[DFT-HSE06] B on Si's site with added H near the interface of nitrided SiO2 on the polar faces of 4H-SiC, 3.7 Å from interface 1 into the 4H-SiC, Si-face (0001) 4H-SiC in contact with nitrided SiO2 (remark: one site in one model; this method missed its lab check): isotropic B-11 hyperfine coupling constant of the atom with the largest spin density, charge state -1 = 41.8 MHz